First-principles data

crystal & system & functional & remark & result \\
\hline
O-deficient, Ga-doped monoclinic Hf$_{0.5}$Zr$_{0.5}$O$_{2}$ (P21/c), 6.25% of cation sites holding Ga and 1.56% of O sites empty for charge neutrality & polar-phase (111) in-plane lattice, ε$_{∥}$ = -2%, this phase in its lowest-energy epitaxial orientation, single quasirandom Hf$_{15}$Zr$_{15}$Ga$_{2}$O$_{63}$ supercell & DFT-PBEsol & not checked against measurements; the monoclinic phase is strongly distorted & shortest cell edge in the pseudocubic setting 5.029 Å; intermediate edge length of the pseudocubic cell 5.150 Å; longest pseudocubic lattice constant 5.324 Å \\
bare Ru(0001) & reaction Hf(NMe2)4 → C8H23HfN4* + H* (by C-H scission; Hf(NMe2)4 = tetrakis(dimethylamido)hafnium) at a full inhibitor layer of 3-hexyne (bound by hexyne → C6H9* + ½ H2; 3.2 per nm²), less one molecule per cell,, 1.57 nm² cell & rev-vdW-DF2//r2SCAN+rVV10 & not checked against measurements & transition-state energy relative to the separated reactants 0.47 eV; activation barrier from the adsorbed state 1.04 eV; TS energy on the inhibited surface relative to that on the uninhibited surface, each at its best site 3.30 eV; E(adsorbed products) − E(separated reactants) 0.00 eV \\
α-cristobalite SiO$_{2}$(101) with a surface NH$_{2}$ density of 4.9 nm⁻² & band of the rock of CH3 bonded to Si (the 2nd highest in wavenumber of 3 such; 2 modes per cell) at the reacting site after the step N-H* + SiMe3(NMe2) → N-SiMe3* + HNMe2, cell area 1.6 nm² & r2SCAN+rVV10 & such values missed their lab check in r2SCAN+rVV10; one of several forms of this termination; the product may have lower forms & harmonic vibrational frequency (intensity-weighted average) 776 1/cm \\
single copper atom on the (110) face of tungsten & - & r2SCAN+rVV10 & this method missed its lab check on metal adatoms & adsorption energy relative to the free atom (negative = bound) -3.934 eV \\
free-standing HfO$_{2}$ slab (parent phase: polar orthorhombic Pca21, orientation: (111), cation layers: 5) & polarization along c, fluorine substituted for oxygen 2:1 on both surfaces, 2 O replaced per surface per 45 Å² cell & one-shot HSE06 on r2SCAN+rVV10 orbitals and geometries & not checked against measurements; it may have no barrier to the lower form; only metastable; the k-mesh can miss a band edge & ionisation energy E$_{I}$ on the P+ side 8.32 eV; ionization energy (IE) at the face with negative polarization charge 9.97 eV; electron affinity of the positive polar surface 3.30 eV; χ (P⁻ surface) 4.95 eV; calculated band-gap energy (counting any surface states) 5.0 eV \\
SiI$_{2}$CH$_{3}$* dissociation into CH$_{3}$* + SiI$_{2}$* on the silicon-terminated (210) surface of TiSi (b < c < a setting) & - & harmonic transition-state theory on rev-vdW-DF2 & this method missed its lab check on barriers; further bonds break past the saddle & log10 k$_{f}$(200 °C) in s⁻¹ -5.5; log10 k$_{f}$(300 °C) in s⁻¹ -2.3; log10 k$_{f}$(400 °C) in s⁻¹ 0.0 \\
bare Ir(111) & reaction H2 → H* + H*, 1.02 nm² cell, gas at 10 Pa & transition-state theory on r2SCAN+rVV10 & this method missed its lab check on barriers; assumes that the H is carried off; no saddle was found & log10 of the net rate per site in s⁻¹ at 150 °C, ignoring competing reactions 5.3; log10 of the net rate per site in s⁻¹ at 250 °C, ignoring competing reactions 5.2; log10 of the net rate per site in s⁻¹ at 350 °C, ignoring competing reactions 5.2; log10 of the net rate per site in s⁻¹ at 450 °C, ignoring competing reactions 5.1 \\
single gas-phase pair of neutral Pd and Cd atoms & most stable electronic state found, E = 0 for the dissociated atoms & scalar-relativistic CCSD(T) & not checked against measurements & pair potential V(r) at r = 0.9 Å 376.6 eV; pair potential V(r) at r = 1 Å 243.7 eV; pair potential V(r) at r = 1.1 Å 159.5 eV; pair potential V(r) at r = 1.2 Å 104.8 eV; pair potential V(r) at r = 1.3 Å 68.77 eV; pair potential V(r) at r = 1.4 Å 44.71 eV \\
Sn_Mo-V_S defect pair in a free-standing 2H-MoS$_{2}$ monolayer & - & DFT-HSE06 & not checked against measurements & formation energy when neutral (from α-Sn, bcc Mo and α-S) 7.41 eV \\
anatase (titania) & (H$_{\mathrm{i}}$ + N$_{\mathrm{O}}$) complex, charge 0, atom: N with 1 H at 1.03 Å, 3 Ti at 2.00 to 2.05 Å and 2 O at 2.53 Å, part of the defect & r2SCAN ΔSCF & such values missed their lab check & N 1s core-level binding energy shift relative to substitutional N on the O site in charge state -1 0.74 eV; initial-state component of the N 1s XPS chemical shift, referenced to nitrogen substituting for oxygen in the -1 charge state 0.23 eV; final-state contribution to the N 1s core-level shift relative to N on the O site in charge state -1 0.51 eV \\
cyclo[C(CHCH$_{2}$)CHCHCHCH](ads) + O(ads) → cyclo[C(CHCH)CHCHCHCH](ads) + OH(ads) on Rh(211) & - & r2SCAN+rVV10//rev-vdW-DF2 & the same calculation in rev-vdW-DF2 missed its lab check; the slab's lower magnetic state isn't used & energy barrier measured from the isolated adsorbed reactants 1.11 eV \\
gaseous (N,N'-diisopropylacetamidinato)copper dimer ([Cu(iPr-amd)]2) & Cu atom (bonded to 2 N; one of 2 alike), in the isolated-molecule limit & r2SCAN on r2SCAN+rVV10 geometries & - & Bader charge on Cu in the ground state 0.51 e; final-state Bader charge of Cu, including the core-hole charge 1.12 e \\
NH$_{3}$ adsorption on GaN(0001) covered by OH on 0.75 and H$_{2}$O on 0.25 of the top Ga atoms & coverage 0.95 per nm², reacted: NH4 (with H from the surface, unbound) & ωB97M-V//r2SCAN+rVV10 & not checked against measurements; the slab has an unscreened polarization field; the surface is metastable, as it has a lower form; other products may be lower & adsorption energy with surface reaction, referenced to the gas-phase molecule (exothermic negative) -0.84 eV \\
Si dangling bond back-bonded to two Si and one O near the HfSiO$_{4}$/Si(001) interface & 0.7 Å deep in Si, interface 1, top HfSiO$_{4}$/Si(001) interface & DFT-HSE06 & one site in one model; this method failed its lab check & U_eff (q = 0) 0.70 eV \\
Si(111), with one H on each top Si atom, then modified (H replaced by Cl: 0.9 per nm²) & recoil ejection of SiCl from the surface, kick along the outward normal to the group SiCl as a whole, which has 3 Si-Si bonds to the surface and whose Si lies 2.09 Å below the highest atom, 1.15 nm² cell at 0 K & DFT-r2SCAN & this method missed its lab check on differences between elements' cohesive energies & energy cost of removing a neutral SiCl group with both fragment and surface held rigid 6.30 eV \\
amorphous InGaZnO4 with 6.9 OH per nm² & reaction O-InMe(dmp)* + H2O → O-In(OH)(dmp)* + CH4 (co-reactant's ligand exchange; following O-H* + InMe2(dmp) → O-InMe(dmp)* + CH4; the grafted In is bonded to two O of the surface; dmp = 3-dimethylaminopropyl), 1.16 nm² cell & r2SCAN+rVV10 & one patch of a glass that a learned potential made & ε$_{HOMO}$ of the starting slab relative to the vacuum level -5.28 eV; E$_{LUMO}$ of the slab vs. vacuum (before the step) -3.45 eV; change in the slab's outward dipole per supercell on going from the initial surface to the saddle point -0.22 e Å \\